First-principles data

crystal & symmetry & method & result \\
\hline
intermetallic YCuGa$_2$ & Cmmm & DFT (r2SCAN) & average QTAIM charge of Y 1.70 e; average QTAIM charge of Cu -0.66 e; average QTAIM charge of Ga -0.52 e \\
intermetallic LaInBi$_2$ & P4/mmm & r2SCAN+rVV10 & average QTAIM charge of La 1.34 e; average QTAIM charge of In 0.14 e; average QTAIM charge of Bi -0.74 e \\
Zn2Ni9O13 & C2/m & r2SCAN+U & average QTAIM charge of Zn 1.39 e; average QTAIM charge of Ni 1.36 e; average QTAIM charge of O -1.15 e \\
silver magnesium fluoride Ag$_6$MgF$_8$ & R$\bar{3}$ & DFT (r2SCAN) & average QTAIM charge of Ag 0.74 e; average QTAIM charge of Mg 1.79 e; average QTAIM charge of F -0.78 e \\